{"compound": "wurtzite aluminum nitride", "system": "substitutional Mn on the Al site, total magnetic moment 4 μB for q = 0 and 5 μB for q = -1", "method": "DD-r2SCAN", "remark": "such values missed their lab check", "relaxation energy in charge state 0, from the equilibrium geometry of charge state -1 [eV]": 0.83, "Huang–Rhys factor for lattice relaxation after the charge-state change -1 → 0, evaluated in charge state 0": 11, "effective vibrational quantum ħΩ at charge 0 along the generalized coordinate Q between charge states 0 and -1 [meV]": 66, "relaxation energy in charge state -1, from the equilibrium geometry of charge state 0 [eV]": 0.90, "Huang–Rhys factor for lattice relaxation after the charge-state change 0 → -1, evaluated in charge state -1": 13, "effective vibrational quantum ħΩ at charge -1 along the generalized coordinate Q between charge states 0 and -1 [meV]": 63}
{"compound": "aqueous cleavage of the Ge-Si bond of Ge(OH)-Si at a corner of a ten-atom cage cut from silicon and capped with H, as on a (111) face, with Si elsewhere (a cluster model of SiGe) by HF", "system": "3 extra explicit H2O, [etchant] = 1 M, direct route, no adduct", "method": "r2SCAN-D4/SMD//B3LYP-D4", "remark": "this method missed its lab check; ωB97M-V's barriers for Ge and SiGe are far above those from measured etch rates", "Gibbs free energy barrier at 25 °C (largest rise from the reactants or any preceding minimum) [kJ/mol]": 146.7, "log10 k (Eyring, per bond, k in s⁻¹, 25 °C, 1 M etchant)": -12.9}